Calculations on Si5C [P3m1] (+1.6% biaxial strain in the (0001) plane, other dimensions held) with r²SCAN yield a calculated band gap of 0.0 eV. Calculations on Ga3InS2Te2 [P3m1] with PET-OMat-S+D3(BJ) (machine-learned potential) yield an atomic volume of 27 A^3/atom. With r²SCAN, we obtain for Mg6HgO7 (magnesium mercury oxide) [R-3m] an atomic volume of 10 A^3/atom. Calculations on YScZn2 intermetallic [P4/mmm] with HSE06 yield a bulk modulus of 69 GPa. With PBEsol, we obtain for Sn3Pb5O12 (tin lead oxide) [P1] ((001) in-plane biaxial strain of +1%) an energy relative to the unstrained structure of 1.549 meV per atom and an average in-plane normal stress (+ tensile, − compressive) of 1.664 GPa. Calculations on CdHgZn2Se4 [Cm] (+1% uniaxial strain along [100]) with PET-MAD-S 1.6+D3(BJ) (machine-learned potential) yield a lowest zone-centre optic mode frequency (negative when imaginary) of 24.62 cm-1. With HISS, we obtain for CdSe3TeZn3 [Pmm2] a calculated band gap of 2.2 eV. Calculations on NSbSr [P21/m] with PET-OMAD-S (machine-learned potential) yield a frequency of the highest optical mode at Γ in the computed cell of 650.7 cm-1. Calculations on Sr2HfO4 [Pbam] (-3% biaxial strain in the (001) plane) with r²SCAN+D3(BJ)-ATM yield a calculated minimum vertical band gap of 3.925 eV. Calculations on Sr3ZnMg3Si2 (strontium zinc magnesium silicide) [P-62m] with revTPSS yield a formation energy from the elements of -0.3 eV per atom. Calculations on C3Lu2N6 [R-3c] (+1.6% uniaxial deformation along [1-100]) with HSE06 yield a calculated minimum vertical band gap of 5.500 eV. Calculations on NbPt4 intermetallic [I4/m] with HISS yield a DOS within ~0.2 eV of E_F of 0.668 states/eV per atom, a G_H of 93.96 GPa, a VRH Young's modulus of 253.8 GPa, an elastic modulus C11 of 398.2 GPa, an elastic modulus C12 of 212.0 GPa and an elastic modulus C13 of 235.7 GPa.